crystal  case  theory  remark  total net spin on oxygen atoms [electrons]  total net spin on platinum atoms [electrons]  total net spin on zirconium atoms [electrons]
monoclinic ZrO₂  Pt dopant on a Zr site, charge state -1, total spin 1/2, approximate point group C1  HSE  this charge is never the stable one  0.30  0.66  0.04